Computed values

| formula | space group | method | static dielectric constant κ | measured |
|---|---|---|---|---|
| MgZrO₃ | R3c | r2SCAN | 18.3 | - |
| Ba2In2O5 | Ima2 | HSE06 | 14.7 | - |
| Ba3MgNb2O9 | P-3m1 | r2SCANh | 37.4 | static permittivity = 32 (complex perovskite, ceramic, microwave frequency) |
| Sr₃GaN₃ | P6₃/m | r2SCAN | 14.1 | - |
| GaSCl | Pca21 | r2SCAN+rVV10 | 6.8 | - |
| Ca₄Ta₂O₉ | P3̄c1 | HSE06 | 12.6 | Ca4Ta2O9 (phase not stated): static permittivity = 22 (ceramic, at microwave frequency) |
| CsErSe₂ | R3̄m | HSEsol | 11.6 | - |
| Ti3Ge7O20 | Cmmm | r2SCAN | 24.2 | - |
| BiSiTe₃ | P3̄1m | r2SCAN+rVV10 | 25.8 | - |
| B3 MgTe | - | r2SCAN | 7.3 | MgTe (β, wurtzite, P63mc): static permittivity = 6.1 |
| Y3InO6 | Ia-3 | r2SCAN | 12.1 | - |
| orthorhombic DyAlO₃ | - | r2SCAN0 | 15.4 | static permittivity = 18 (perovskite, ceramic, at microwave frequency) |
| α-RbN₃ | - | r2SCANh | 5.2 | - |
| K₂Ti₁₂O₂₅ | P1 | HSE06 | 30.4 | - |
| MnFeGaO₄ | Imma | r2SCAN+U, with HSE06's ε∞ | 13.3 | - |
| Ag2ZnSnS4 | I-42m | HSEsol | 8.7 | - |
| MgS₂O₇ | P1̄ | HSE06 | 4.4 | - |
| ordered AlSb₀.₅P₀.₅ | I4̄2d | r2SCAN | 10.9 | - |
| V2Si2O7 | P-1 | r2SCAN+U, with HSE06's ε∞ | 9.4 | - |
| corundum-type Mg₄Ta₂O₉ | - | HSE06 | 12.1 | static permittivity = 14 (ceramic, at microwave frequency) |
| Cs₂Te₃ | Cmc2₁ | r2SCAN+rVV10 | 10.4 | - |
| antifluorite K₂Te | - | r2SCAN+rVV10 | 5.4 | - |
| chalcopyrite AgAlS₂ | - | r2SCAN+rVV10 | 7.5 | - |
| Cu₂MoO₅ | C2/m | r2SCAN, with HSE06's ε∞ | 8.7 | - |